Calculated properties

We ran SevenNet-0 (machine-learned potential) on rhombohedral Mg<sub>2</sub>Mn<sub>3</sub>AlSe<sub>8</sub> (R-3m, #166) and found that its cell volume per atom is 23 A^3/atom.
As measured, Ni2MnSn (Fm-3m) has a saturation moment per atom of 1.01 μB (Heusler, 10 K). When Heusler Ni<sub>2</sub>MnSn (Fm-3m, #225) is calculated with WC, the net spin moment is 1.0 μ_B/atom.
When monoclinic Pb<sub>2</sub>SiN<sub>2</sub>Cl<sub>2</sub> (C2/m, #12) (P = 6 GPa) is calculated with rVV10, the cell volume per atom is 19 A^3/atom.
We ran r2SCAN on Ti2HfCN2 (I4/mmm) (-1.5% uniaxial strain along [001]) and found that its a-axis length is 3.133 Å, its lattice constant c is 12.80 Å, its theoretical density is 8.310 g/cm3, its mean NN distance is 2.089 Å, its smallest first-neighbour distance of titanium is 2.045 Å and its distance from Ti to its farthest first-shell neighbor is 2.215 Å.
When NbMoN2 (P-6m2) (+2% biaxial strain in the (0001) plane) is calculated with PBEsol, the DOS near E<sub>F</sub> (about ±0.2 eV) is 0.448 states/eV per atom, the mean Fermi speed is 4.025 10⁵ m/s, the strain-induced change in total energy is 17.08 meV atom⁻¹ and the avg. in-plane stress (+ = tension) is 13.24 GPa.
When monoclinic TiNbCN (Cm, #8) ((001) in-plane biaxial strain of +0.75%) is calculated with PBEsol, the cell volume per atom is 10 A^3/atom.
We ran PET-OMat-S (machine-learned potential) on orthorhombic TiW<sub>2</sub>NbSi<sub>4</sub> (Pmm2, #25) (uniaxial strain ∥ [010]: +2%) and found that its cell volume per atom is 15 A^3/atom.
We ran PBEsol on Ti2NbRu3 (P4/mmm) and found that its cell volume per atom is 15 A^3/atom.
We ran PBEsol on a sheet of Ca2CuO2Br2 (+1.6% biaxial strain in its plane) and found that its lowest ω<sub>opt</sub>(Γ) (< 0 if imaginary) is 53.11 cm-1.
We ran r2SCAN on monoclinic SnSi<sub>11</sub> (Cm, #8) (P = 2 GPa) and found that its a-axis length is 10.75 Å, its length of lattice vector b is 3.862 Å, its lattice constant c is 12.95 Å, its theoretical density is 2.643 g/cm3, its mean NN distance is 2.339 Å and its smallest first-neighbour distance of tin is 2.505 Å.
We ran PBE on cubic ordered Na<sub>2</sub>Se<sub>0.25</sub>S<sub>0.75</sub> (Pm-3m, #221) and found that its isotropic Poisson ratio (VRH) is 0.237, its longitudinal sound velocity v<sub>l</sub> (polycrystalline) is 4.955 km/s, its polycrystalline shear wave velocity is 2.909 km/s and its Debye temperature from elastic constants is 331.0 K.
We ran LDA on rhombohedral ScYO<sub>3</sub> (R-3, #148) (constrained to the ScInO<sub>3</sub> lattice) and found that its bulk modulus K is 213 GPa.